| Crystal | Symmetry | Case | Functional | Remark | Electron affinity χ [eV] | measured |
|---|---|---|---|---|---|---|
| rhombohedral barium titanate (11-20) | - | terminated by half a plane of O, with BaTiO beneath, from the bulk band edges | hybrid DFT (HSE06) | - | 2.98 | BaTiO3 (phase not stated): electron affinity = 3.82 eV (conduction band minimum relative to vacuum) |
| fluorite-type barium chloride (331) | - | Cl-terminated, with Ba beneath, from the bulk band edges | r2SCAN+rVV10 | - | 1.09 | - |
| CdMgTe2 (110) | Pmn21, no. 31 | CdMgTe2-terminated, with CdMgTe2 beneath, from the bulk band edges | r2SCAN+rVV10 | - | 3.82 | - |
| P4PdSi3 (101) | I-42m, no. 121 | terminated by half a plane of Pd, with P beneath, from the bulk band edges | hybrid DFT (HSE06) | - | 5.14 | - |
| Y3VO7 | C2221 | (001) surface, ending in Y over 3 O, from the bulk band edges | DFT (r2SCAN) | - | 2.33 | - |
| Al2As6Sr5 (010) | Pbam, no. 55 | Sr-terminated, with As beneath, from the bulk band edges | hybrid DFT (HSE06) | - | 1.16 | - |
| double perovskite IrNaO6Pr2 (001) | - | terminated by 2 O, with NaIr beneath, from the bulk band edges | DFT (r2SCAN) | 4f levels left out | 4.69 | - |
| iron trigallide (FeGa3) | P42/mnm, no. 136 | (100) facet, terminated by half a plane of Ga, with FeGa2 beneath, from the bulk band edges | hybrid DFT (HSE06) | - | 3.74 | - |